r2SCAN meta-GGA predicts that polar orthorhombic (Pca21) ZrO2 with Sc on 6.25% of the cation sites and Nb on 6.25% of the cation sites (fully relaxed, single Zr28Sc2Nb2O64 SQS) (remark: not checked against measurements) has a calculated E_gap (counting any defect levels) of 3.61 eV.

HSE06 on r²SCAN+rVV10 geometries gives monoclinic P21/c Hf0.5Zr0.5O2 with 6.25% cation-site Sc doping and 1.56% of O sites vacant for charge compensation (lattice-matched to the polar phase's (111) plane under 0% biaxial strain, own minimum-energy orientation, cation disorder from a single Hf15Zr15Sc2O63 SQS) (remark: not checked against measurements; the monoclinic phase is strongly distorted) a calculated E_gap (counting any defect levels) of 5.36 eV.

HSE06 on r²SCAN+rVV10 geometries gives layered hexagonal (held flat) Al0.83Sc0.17N with compensating vacancies on 2.08% of the cation sites and compensating vacancies on 2.08% of the N sites (fully relaxed, single Al39Sc8N47 SQS) (remark: this method missed its lab check) a calculated E_gap (counting any defect levels) of 2.24 eV.

HSE06 on r²SCAN+rVV10 geometries gives Gd-doped wurtzite AlN with Gd on 8.33% of cation sites ((0001)-oriented film at 0% biaxial strain, single Al44Gd4N48 special quasirandom structure, lowest unconstrained polarization-switching path found for 48 formula units) (remark: 4f levels left out) a calculated E_gap (at the transition state) of 4.39 eV.

HSE06 on r²SCAN+rVV10 geometries predicts that monoclinic (P21/c) ZrO2 with Al on 6.25% of the cation sites, compensating vacancies on 1.56% of the O sites and uncompensated vacancies on 1.56% of the O sites (stress-free, one quasi-random Zr30Al2O62 cell) (remark: not checked against measurements) has a calculated E_gap (counting any defect levels) of 1.79 eV.

HSE06 on r²SCAN+rVV10 geometries predicts that the 180° polarization domain wall on (31-40) in wurtzite-structure ZnS (IDB*-type boundary kinked every 3½ cells, advancing by displacement of its kinks) (remark: not checked against measurements; small changes of the gap are unreliable) has a calculated E_gap (of a single domain, on the supercell's k-mesh) of 3.35 eV, a calculated E_gap (with the walls, on the supercell's k-mesh) of 3.39 eV, a VBM shift relative to a single domain of 0.00 eV and a conduction band edge relative to a single domain's of 0.03 eV.

HSE06 on r²SCAN+rVV10 geometries gives sphalerite-type GaN in which compensating vacancies account for 2.08% of the cation positions and 2.08% of the N positions (variable-cell relaxation to zero stress, Ga47N47 supercell) (remark: this method missed its lab check; a structure wasn't relaxed in its final electronic state) a calculated E_gap (counting any defect levels) of 0.73 eV.

HSE06 on r²SCAN+rVV10 geometries gives sub-stoichiometric tetragonal ZrO2 (P42/nmc) with 1.56% uncompensated vacancies on O sites (constrained to polar-phase (111) (ε_biaxial = +2%), own most stable orientation, Zr32O63 per cell) (remark: not checked against measurements) a calculated E_gap (counting any defect levels) of 2.29 eV.

HSE06 on r²SCAN+rVV10 geometries predicts that Mn-substituted polar orthorhombic HfO2 with Mn on 6.25% of cation sites and 3.12% of the O sites vacant to compensate it (zero pressure, single Hf30Mn2O62 SQS realization, uniform (no nucleation or domain walls) switching through the tetragonal phase) has a calculated E_gap (at the transition state) of 4.04 eV.

HSE06 on r²SCAN+rVV10 geometries predicts that polar orthorhombic (Pca21) HfO2 with Mg on 3.12% of the cation sites and compensating vacancies on 1.56% of the O sites ((111) film at +1% biaxial strain, one quasi-random Hf31MgO63 cell, lowest unconstrained path found for polarization reversal in 32 formula units) has a calculated E_gap (at the transition state) of 5.46 eV.

HSE06 on r²SCAN+rVV10 geometries predicts that Ba-substituted polar orthorhombic ZrO2 with Ba on 3.12% of cation sites and 1.56% of the O sites vacant to compensate it (Zr31BaO63 SQS (one configuration), (111) film strained biaxially by +1%, collective polarization reversal with role reversal of polar and spacer layers) has a calculated E_gap (at the transition state) of 5.36 eV.

DFT (PBEsol) gives Hf0.5Zr0.5O2 in the tetragonal P42/nmc structure with Ba replacing 6.25% of the cations, charge-balanced by vacancies on 3.12% of the O sites (lattice-matched to the polar phase's (111) plane under +2% biaxial strain, own minimum-energy orientation, cation disorder from a single Hf15Zr15Ba2O62 SQS) (remark: not checked against measurements; the tetragonal cell is distorted, and is tetragonal only on average) a calculated E_gap (counting any defect levels) of 3.70 eV.

HSE06 hybrid DFT gives monoclinic P21/c-phase HfO2 containing Ce on 12.5% of the cation sites, with the dopants filling one cation plane and then the adjacent one, normal to the polar phase's c axis (variable-cell relaxation to zero stress, Hf28Ce4O64 supercell) (remark: not checked against measurements) a calculated E_gap (counting any defect levels) of 4.04 eV.

HSE06 on r²SCAN+rVV10 geometries gives tetragonal (P42/nmc) ZrO2 with Ca on 6.25% of the cation sites and compensating vacancies on 3.12% of the O sites (clamped to the polar phase's (111) plane at -2% biaxial strain, in its own lowest orientation, one quasi-random Zr30Ca2O62 cell) (remark: not checked against measurements; the tetragonal cell is distorted, and is tetragonal only on average) a calculated E_gap (counting any defect levels) of 5.51 eV.

HSE06 on r²SCAN+rVV10 geometries gives antipolar o-HfO2 (Pbca) with 18.8% Yb cation substitution compensated by 4.69% vacancies on the O sublattice (fully relaxed, single Hf26Yb6O61 SQS) (remark: not checked against measurements; the antipolar phase is strongly distorted; 4f levels left out) a calculated E_gap (counting any defect levels) of 5.75 eV.

HSE06 on r²SCAN+rVV10 geometries predicts that AlN:Sc (37.5 cat%), layered hexagonal structure with the layers fixed flat (fully relaxed, single Al30Sc18N48 SQS) (remark: this method missed its lab check) has a calculated E_gap (counting any defect levels) of 2.69 eV.

HSE06 on r²SCAN+rVV10 geometries gives Ba-substituted polar orthorhombic Hf0.5Zr0.5O2 with Ba on 3.12% of cation sites and 1.56% of the O sites vacant to compensate it ((001) film, equibiaxial strain +2%, one SQS realization, cell contents Zr16Hf15BaO63) (remark: not checked against measurements) a calculated E_gap (counting any defect levels) of 5.19 eV.

r2SCAN meta-GGA predicts that Pbcn-Hf0.5Zr0.5O2 containing 6.25 at.% Ta (cation basis) and 3.12 at.% N (anion basis) (fully relaxed, single Hf15Zr15Ta2O62N2 SQS) (remark: not checked against measurements) has a calculated E_gap (counting any defect levels) of 4.13 eV.

HSE06 on r²SCAN+rVV10 geometries predicts that the polar o-phase of HfO2 (Pca2_1) with Sn substituting 3.12% of the cations and 1.56% of the O sites left vacant without charge compensation (zero pressure, single Hf31SnO63 SQS realization, uniform (no nucleation or domain walls) switching via Pbcm with through-plane O displacement past the cations) has a calculated E_gap (at the transition state) of 4.07 eV.

r2SCAN meta-GGA gives Si-doped tetragonal HfO2 (P42/nmc) with 6.25% of the cation sites substituted (lattice-matched to the polar phase's (001) plane under +1% biaxial strain, own minimum-energy orientation, cation disorder from a single Hf30Si2O64 SQS) (remark: not checked against measurements; the tetragonal cell is distorted, and is tetragonal only on average) a calculated E_gap (counting any defect levels) of 5.07 eV.

DD-PBE0 on r²SCAN+rVV10 geometries predicts that perovskite CaTiO3 with 1 Ga for Ti and 1 interstitial H in 8 formula units (lowest arrangement found, stress-free, space group P1) (remark: not checked against measurements) has a calculated E_gap of 4.01 eV.

HSE06 on r²SCAN+rVV10 geometries predicts that monolayer GaSe-type AlS on a polar monolayer of CuInP2S6 (√3×√3 on 1×1 cells, rotated by 30°, the polar layer strained to fit, the polar layer's dipole away from GaSe-type AlS, which lies on its side without the Cu) (remark: not checked against measurements) has a calculated E_gap of 2.33 eV.

HSE06 on r²SCAN+rVV10 geometries predicts that Fe-substituted polar orthorhombic ZrO2 with Fe on 12.5% of cation sites and 3.12% of the O sites vacant to compensate it (mechanically free, single SQS configuration Zr28Fe4O62, uniform polarization flip, spacer layers turn polar and polar layers turn into spacers) has a calculated E_gap (at the transition state) of 3.78 eV.

HSE06 hybrid DFT gives tetragonal (P42/nmc) ZrO2 with Ge on 12.5% of the cation sites, with the dopants filling adjacent cation planes in turn, normal to the polar phase's b axis (stress-free, Zr28Ge4O64 cell) (remark: not checked against measurements) a calculated E_gap (counting any defect levels) of 5.67 eV.

DFT-LDA gives monoclinic P21/c HfO2 with 6.25% cation-site Y doping and 1.56% of O sites vacant for charge compensation (lattice-matched to the polar phase's (001) plane under 0% biaxial strain, own minimum-energy orientation, cation disorder from a single Hf30Y2O63 SQS) (remark: not checked against measurements) a calculated E_gap (counting any defect levels) of 3.55 eV.

HSE06 on r²SCAN+rVV10 geometries gives non-polar orthorhombic (Pbcn) HfO2 with Zr on 25% of the cation sites, with the dopants filling adjacent cation planes in turn, normal to the polar phase's a axis (stress-free, Hf24Zr8O64 cell) a calculated E_gap (counting any defect levels) of 6.29 eV.

r²SCAN+rVV10 predicts that rutile-type TiO2 with 2 substitutional Al on the Ti sublattice and 1 vacancy on the O sublattice per 8-formula-unit cell (most stable candidate in the search, +2% biaxially strained (100) layer with P1 symmetry) (remark: not checked against measurements) has a calculated E_gap of 2.59 eV.

HSE06 on r²SCAN+rVV10 geometries predicts that polar orthorhombic (Pca21) ZrO2 with Lu on 3.12% of the cation sites and Nb on 3.12% of the cation sites (fully relaxed, single Zr30LuNbO64 SQS) (remark: not checked against measurements) has a calculated E_gap (counting any defect levels) of 4.66 eV.

HSE06 on r²SCAN+rVV10 geometries predicts that the polar Pca2₁ phase of HfO2 with 6.25 cat.% Ce (Hf30Ce2O64 SQS (one configuration), (001) film strained biaxially by +2%, collective polarization reversal with role reversal of polar and spacer layers) has a calculated E_gap (at the transition state) of 3.96 eV.

HSE06 on r²SCAN+rVV10 geometries gives zinc and titanium co-doped zinc blende GaN, 16.7 at.% Zn and 16.7 at.% Ti on the cation sublattice (fully relaxed, single Ga32Zn8Ti8N48 SQS) (remark: this method missed its lab check) a calculated E_gap (counting any defect levels) of 2.90 eV.

HSE06 on r²SCAN+rVV10 geometries gives the (110) boundary between ferroelectric domains with polarizations 180° apart in tetragonal KNbO3 (εxx = εyy = -2%, polar axis along z) (remark: not checked against measurements) a calculated E_gap (of a single domain, on the supercell's k-mesh) of 3.08 eV, a calculated E_gap (with the walls, on the supercell's k-mesh) of 3.06 eV, a VBM shift relative to a single domain of 0.00 eV and a conduction band edge relative to a single domain's of -0.01 eV.

HSE06 on r²SCAN+rVV10 geometries predicts that Ce-substituted Pbca HfO2 (antipolar orthorhombic), Ce/(all cations) = 3.12% (fully relaxed, single Hf31CeO64 SQS) (remark: not checked against measurements) has a calculated E_gap (counting any defect levels) of 4.17 eV.